DFT results

| Crystal | Case | Theory | Remark | Result |
|---|---|---|---|---|
| W_5 on the (101) surface of α-cristobalite SiO2 bearing 4.9 F atoms per nm² | lowest form found, unreacted with the surface | DFT (PBEsol) | the same calculation in r2SCAN+rVV10 missed its lab check; a much lower form may have been missed; rests on an intact structure that is metastable against reacting with the surface | detachment energy of one atom to an isolated adatom 7.79 eV |
| a 5-atom Rh cluster on θ-TaN(0001), with a full layer of NH in the places of the next N | lowest form found, unreacted with the surface | r²SCAN+rVV10 | this method missed its lab check; rests on an intact structure that is metastable against reacting with the surface; the program warned about an electronic state; the slab's magnetism may be an artefact; an idealized termination | detachment energy of one atom to an isolated adatom 2.38 eV; ΔE of fission into supported clusters of size 3 and 2 3.81 eV |